Calculated properties

| crystal | space group | system | method | DFT-PBEsol per-axis ⟨u²⟩^(1/2) of Sn at T = 298 K [Å] |
|---|---|---|---|---|
| TiNbSn | Pnma | element: Sn | PBEsol, harmonic | 0.067 |